| Crystal | System | Method | Remark | Result |
|---|---|---|---|---|
| gaseous LaCl2Br | name: bromodichlorolanthanum | CCSD(T)//ωB97X-D3(BJ) | not checked against measurements | adiabatic ionization energy 9.83 eV; vertical electron affinity 1.46 eV; EA_ad 1.55 eV; vertical detachment energy of the anion 1.67 eV |
| gaseous CoCp(CNMe) | name: (cyclopentadienyl)(methyl isocyanide)cobalt | PBE0-D3(BJ)//ωB97X-D3(BJ) | not checked against measurements | adiabatic ionization energy 6.08 eV; EA_ad 0.46 eV; vertical detachment energy of the anion 0.91 eV |
| gaseous IrCl(PF3) | name: chloro(trifluorophosphine)iridium | r2SCAN-D4//ωB97X-D3(BJ) | not checked against measurements | adiabatic ionization energy 8.67 eV; vertical electron affinity 3.03 eV; EA_ad 3.34 eV; vertical detachment energy of the anion 3.56 eV |
| gaseous CHClCCl | - | ωB97M-V//ωB97X-D3(BJ) | not checked against measurements | adiabatic ionization energy 8.53 eV |